Calculated properties

* ordered RbBr₀.₅I₀.₅ in P4/mmm: PET-OMAD-S (machine-learned potential) formation enthalpy -1.7 eV atom⁻¹